First-principles data

compound & symmetry & system & functional & remark & result \\
\hline
KIBr$_2$ & R$\bar{3}$m & - & DFT-HSE06 & - & calculated max. energy gap near E$_F$ 2.865 eV; calculated HOMO-LUMO gap 2.865 eV \\
lithium azide (LiN$_3$) & C2/m & (010) slab, d$_{slab}$ = 8.2 Å & DFT-HSE06 & - & electron affinity 1.4 eV \\
BeSe2 & Pa-3 & - & DFT-PBEsol & - & calculated VBM–CBM gap 0.6 eV \\
2H-silver aluminate & - & Se$_{\mathrm{Al}}$ center, site fraction 1/8 & DFT-r2SCAN & - & substitution energy 10.2 eV \\
Na4H4Cl5F3 & Cm & - & PET-MAD-S 1.6+D3(BJ) (machine-learned potential) & - & volume per atom 17 Å³ per atom \\
cinnabar-type HgSe & P3221 & Ir substituting for Hg, 1 in 12 & r²SCAN+D3(BJ) & - & calculated HOMO-LUMO gap 0.000 eV \\
Zn$_4$CaSr$_5$(110) surface & P4/mmm & d$_{slab}$ = 8.2 Å & DFT-r2SCAN & - & specific surface energy 0.6 J/m^2 \\
ZnSc$_4$(101) surface & I4/mmm & d$_{slab}$ = 9.6 Å & DFT-HSE06 & - & calculated VBM–CBM gap 0.0 eV \\
Zn$_7$Pd & Fm$\bar{3}$m & Li$_{\mathrm{Pd}}$ center, site fraction 1/4 & DFT-HSE06 & - & DOS within ~0.4 eV of E$_F$ 0.255 states/eV per atom \\
stannite Cu2CdSnSe4 & I-42m & Ru substituting for Cu, 1 in 8 & DFT-r2SCAN & - & a-axis length 5.895 angstrom; lattice parameter c 11.40 angstrom; avg. dopant–NN distance (4 neighbors) 2.394 angstrom; change in cell volume per atom 0.781 % \\
ZnAuAgPd$_2$ & Cmcm & - & PET-OMAD-S (machine-learned potential) & - & formation energy from the elements -0.3 eV per atom \\
IrLaO$_4$ & P2$_1$/c & Ru$_{\mathrm{Ir}}$ center, site fraction 1/4 & vdW-DF-cx & doubtful: it includes the strain energy of another functional's geometry & substitution energy -0.8 eV \\